DFT results

Formula & Symmetry & System & Functional & Remark & Result \\
\hline
a-Al2O3 with an OH site density of 7.2 sites/nm² & - & MoO2Cl2 adsorbed on a full inhibitor layer of iodoethane (bound by EtI + H* → C2H5* + HI; 4.5 per nm²), less one molecule per cell,, A = 1.11 nm², P = 10 Pa & transition-state theory on r²SCAN+rVV10 & not checked against measurements; one patch of a glass that a learned potential made; the slab has a lower form; with estimated vibrations & log10(equilibrium coverage) of the molecularly adsorbed species at 400 °C, as a fraction of sites and with reactions neglected -5.0 \\
Al0.25Ga0.75As/GaAs(001) with the Al0.25Ga0.75As coherently strained to the substrate & - & As atom (bonded to 4 Ga at 2.45 to 2.46 Å; 9.2 Å into the GaAs from the interface) in a stack & PBEsol ΔSCF on HSE06 geometries & atoms' shifts narrowly missed their lab check; one small model of the interface; the alloy is an ordered stand-in & core-level shift (CLS) of As 3d from its mean binding energy at interior sites of the GaAs 0.00 eV; initial-state ΔBE(As 3d) vs. mean line in the GaAs interior 0.00 eV; As 3d binding-energy shift due to final-state effects (reference: average line inside the GaAs) 0.00 eV \\
H-covered Ru(0001) surface (atomic H adlayer) & - & simulation cell of 1.02 nm² in the surface plane & rev-vdW-DF2 & - & φ (coverage 9.8 nm⁻²) 5.28 eV; mean net charge per adsorbate from Bader analysis, coverage 9.8 per nm² -0.24 e; φ (coverage 11.8 nm⁻²) 5.26 eV; mean net charge per adsorbate from Bader analysis, coverage 11.8 per nm² -0.24 e; φ (coverage 13.8 nm⁻²) 5.24 eV; mean net charge per adsorbate from Bader analysis, coverage 13.8 per nm² -0.23 e \\
C-type dysprosia & - & Zn at an interstitial site & r²SCAN with HSE06 band edges & a lower state may be missing; the host's gap may be too narrow; 4f levels left out & (2+/0) thermodynamic transition level above the valence band edge 4.18 eV; (2+/0) thermodynamic transition level below the conduction band edge 1.27 eV; (0/−) thermodynamic transition level above the valence band edge 4.82 eV; (0/−) thermodynamic transition level below the conduction band edge 0.63 eV \\
HfSiO4 & I41/amd & Sn migration by the interstitial mechanism, path: the lowest for long-range travel along one line, charge +4 & DFT (PBEsol) & not checked against measurements & E_mig 1.18 eV \\
a-SiO2 with an OH site density of 4.1 sites/nm² & - & MoO2Cl2 adsorbed on a full inhibitor layer of HCOOH (bound by HCOOH + OH* → CHO2* + H2O; 4.1 per nm²), less one molecule per cell,, lateral cell area: 1.45 nm² & r²SCAN+rVV10 & not checked against measurements; one patch of a glass that a learned potential made; the slab has a lower form & adsorption energy for molecular (undissociated) adsorption, negative if favourable -1.03 eV \\
single Ag atom on freestanding pristine monolayer 1H-WS2 & - & adatom at its binding site & r²SCAN+rVV10 & - & Bader charge of Ag 0.20 e; Hirshfeld spin moment of Ag 0.53 Bohr magnetons; net magnetic moment (spin) 1 Bohr magnetons; shortest silver–sulfur distance 2.77 Å \\
gas-phase reaction In(iPr-amd) + H2O → In(OH) + HiPr-amd & - & iPr-amd: N,N'-diisopropylacetamidinato & transition-state theory on PBE0-D3(BJ) & not checked against measurements; the saddle lies below the separated products; the reactants first form a complex; the barrier from the reactants' complex may be much higher & log10 of the pseudo-first-order rate constant in s⁻¹ at 100 Pa of co-reactant and 200 °C 4.1; log10 of the pseudo-first-order rate constant in s⁻¹ at 100 Pa of co-reactant and 300 °C 3.7; log10 of the pseudo-first-order rate constant in s⁻¹ at 100 Pa of co-reactant and 400 °C 3.4 \\
AuAl2 (purple gold) & No. 225 & native Au interstitial & PBEsol + dilute-defect thermodynamics & not checked against measurements & effective defect formation energy in the stoichiometric compound at low temperature 1.27 eV \\
Al4La & No. 139 & r2SCAN lattice parameters and atomic positions & r²SCAN + spin-orbit coupling & - & v_F (Fermi-surface average) 6.89 ×10⁵ m/s \\
a-InGaZnO (In:Ga:Zn = 1:1:2) & - & Zn atom (bonded to 4 O; 3.76 Å from the defect) at interstitial H (charge +1; as a hydroxyl; nearest metals Ga at 2.4 Å, Zn at 2.5 Å, Zn at 2.6 Å, Zn at 2.8 Å and Ga at 2.9 Å) & r2SCAN meta-GGA & such values missed their lab check; a learned potential made the glass & ⁶⁷Zn quadrupolar coupling constant C_Q -23.8 MHz; quadrupole asymmetry parameter η 0.35 \\
bare W(110) versus amorphous Si3N4 with 4.3 NH2 and 4.3 NH per nm² & - & initial uptake of HfCl4 after the inhibitor isopropanol (100 Pa; a layer with a one-molecule gap in each cell wherever it stays), precursor at 10 Pa & transition-state theory on r²SCAN+rVV10 (no better than guessing on published processes) & this method missed its lab check on sticking probabilities; first steps on ideal surfaces, not a film's selectivity; one patch of a glass that a learned potential made; the slab has a lower form; this approach missed its lab check on selectivity; uptake on Si3N4 is rough; uptake on W(110) is rough & base-10 logarithm of the uptake rate on W(110) relative to Si3N4 at 150 °C 0.0; base-10 logarithm of the uptake rate on W(110) relative to Si3N4 at 250 °C 0.0; base-10 logarithm of the uptake rate on W(110) relative to Si3N4 at 350 °C 0.0 \\